DFT results

Compound & Space group & System & Functional & Shear elastic modulus [GPa] & Young's modulus E [GPa] \\
\hline
RbSiON & Pca21 & - & r2SCAN & 44 & 111 \\
Li$_5$Sc$_2$Nb$_2$C$_3$ & P$\bar{3}$m1 & - & r2SCAN & 27 & 66 \\
YOs$_2$IrB$_2$ & Cmmm & - & PBE & 126 & 324 \\
Li4SnS4 & I-42m & - & r2SCAN & 15.3 & 39 \\
Cr$_3$Re$_2$ & I4/mmm & - & PBE & 131 & 343 \\
CuUO$_4$ (copper uranate) & P2$_1$/c & - & r2SCAN & 46 & 123 \\
Al$_4$SiC$_4$ & P6$_3$mc & - & r2SCAN & 136 & 325 \\
K2Sr(SeO4)2 & R-3m & - & r2SCAN & 22 & 57 \\
NaCuP & P6$_3$/mmc & spin polarization neglected & r2SCAN & 25 & 65 \\
Gd$_2$NF$_2$ & P$\bar{3}$m1 & - & r2SCAN & 60 & 153 \\
BaBe4O5 & Pmn21 & - & r2SCAN & 58 & 148 \\
BaSn$_2$P$_2$ & P6$_3$/mmc & spin polarization neglected & r2SCAN & 31 & 76 \\
Rb2NaVF6 & Fm-3m & - & r2SCAN+U & 27 & 68 \\
Al$_9$O$_3$N$_7$ & R3m & - & r2SCAN & 122 & 308 \\
Ca$_3$Mg$_2$B$_{14}$ & I4/mmm & spin polarization neglected & r2SCAN & 86 & 207 \\
CeOF2 & Pnma & - & r2SCAN & 38.4 & 95.7 \\